{"compound": "PtSnSe", "space_group": "Pca21", "method": "r²SCAN", "hole eff. mass (directional harmonic avg.) [mₑ]": 0.316}
{"compound": "Ge2Bi2S2Te3", "space_group": "R3m, rhombohedral", "method": "r2SCAN+rVV10", "enthalpy of formation [eV/atom]": -0.17}
{"compound": "Sr-Ta-Ir compound SrTaIr", "space_group": "P4/nmm, tetragonal", "system": "(100) surface plane, d_slab = 11.3 Å", "method": "r²SCAN", "electron work function [eV]": 3.18}
{"compound": "sodium yttrium silver selenide NaY2AgSe4", "space_group": "P2/m, monoclinic", "system": "neutral Vac_Na defect, pure-element reservoirs, 32-atom supercell", "method": "PBEsol", "formation energy [eV]": 2.72}